Calculated properties

Ti4MoCo3 (space group P4/mmm)
functional: EAM (force field)
remark: without LO-TO splitting
top zone-centre optical mode: 268 cm⁻¹

Hf3Cu4Si4 (space group C2/m), arsenic atom occupying a silicon lattice site (3-fold site), 1 of 12 replaced
functional: SG4
DOS within ~0.4 eV of E_F: 0.401 states/eV per atom

gamma-InSe (space group R3m), palladium atom occupying an indium lattice site (site 2 of 2), 1 of 14 replaced
functional: HSE06+D3(BJ)
calculated widest gap in the density of states around E_F: 0.490 eV
calculated occupied-unoccupied gap: 0.000 eV
net spin magnetization integrated over the cell: 1 μ_B
largest on-site spin moment: 0.387 μ_B
measured: undoped InSe (rhombohedral, R3m): band gap 1.32 eV (indirect)

nevskite (BiSe) (space group P-3m1), silver atom occupying a bismuth lattice site (site 2 of 3), 1 of 18 replaced
functional: r2SCAN+D3(BJ)
remark: doubtful
substitution energy E_sub: 0.82 eV

Mg3Ag4Al (space group R-3m), neutral silver vacancy (next to 6 Ag, 1 Al and 7 Mg), 32-atom host supercell, chemical potentials taken from the elemental phases
functional: PET-OMAD-S (machine-learned potential)
formation energy E_f: 0.69 eV

CrMn2C (space group Cmcm), neutral O interstitial, 24-atom cell
functional: DFT-PBEsol
DOS within ~0.4 eV of E_F: 0.907 states/eV per atom

Nb6NiAu (space group Pm-3), cobalt atom occupying a nickel lattice site, 1 of 4 replaced
functional: DFT-r2SCAN
DOS within ~0.4 eV of E_F: 1.119 states/eV per atom

Hf6CuZn5(0 0 1) slab (space group Immm), slab thickness = 13.8 Å
functional: rev-vdW-DF2
remark: doubtful: it includes the strain energy of another functional's geometry
surface energy: 1.99 J m⁻²

TiV3(1 0 0) slab (space group P4/nmm), slab thickness = 6.0 Å
functional: r2SCAN+rVV10
DOS within ~0.2 eV of E_F: 1.422 states/eV per atom

Pt3Si(0 0 1) slab (space group Pnma), slab thickness = 11.0 Å
functional: DFT-PBEsol
vacuum work function: 5.06 eV

BaSr2Mg (space group C2/m)
functional: DFT-PBEsol
cell length a: 8.377 Å
lattice parameter b: 8.386 Å
lattice parameter c: 11.21 Å

BaRhBiO6(11-20) slab (space group P312), slab thickness = 5.4 Å
functional: PBEsol+DMFT
calculated energy band gap: 0.97 eV

Pt2Si3 (space group P6_3/mmc)
functional: MN15-L
DOS within ~0.4 eV of E_F: 0.235 states/eV per atom

ZrTiN (space group C2/m), (010) surface, 7.9 Å film
functional: DFT-r2SCAN
DOS within ~0.2 eV of E_F: 0.747 states/eV per atom

InFe3Ir4O14 (space group R-3m)
functional: DFT-r2SCAN
remark: not the ground state; doubtful
DOS within ~0.4 eV of E_F: 0.437 states/eV per atom
spin polarization around the Fermi energy: 35.19 %
Voigt–Reuss–Hill shear modulus: 85.81 GPa
Young's modulus E in the Hill approximation: 227.2 GPa
largest on-site spin moment: 3.984 μ_B
Hill-averaged Poisson ratio: 0.324

Cd2SeTe(1 1 0) slab (space group I-42d), slab thickness = 4.4 Å
functional: BLYP
calculated minimum direct band gap: 1.923 eV

YSbS3 (space group P21/m), (010) surface, 6.1 Å film
functional: DFT-r2SCAN
conduction band minimum below the vacuum level: 4.36 eV

Pd4Ga3Ge (space group R3)
functional: DFT-r2SCAN
cell length a: 6.976 Å
lattice parameter c: 8.486 Å

cubic K2IrBr6(1 1 1) slab, slab thickness = 11.7 Å
functional: DFT-r2SCAN
vacuum work function: 6.15 eV

Sr3P2 (space group P-3m1)
functional: DFT-PBEsol
effective mass of electrons: 0.43 m₀

La2PtN2(0 0 1) slab (space group I4/mmm), slab thickness = 12.6 Å
functional: HSE12+SOC
ionization potential (IP): 2.77 eV

InVO4 (space group Pnc2)
functional: DFT-PBEsol
cell length a: 4.990 Å
lattice parameter b: 4.638 Å
lattice parameter c: 5.845 Å

spinel Ni2GeO4, bromine atom occupying an oxygen lattice site, 1 of 16 replaced
functional: PBEsol+U
net spin magnetization integrated over the cell: 15.08 μ_B
largest on-site spin moment: 1.782 μ_B

MgHg2SSe2(0 1 0) slab (space group Cmc2_1), slab thickness = 3.6 Å
functional: r2SCAN+D3(BJ)-ATM
calculated minimum direct band gap: 1.852 eV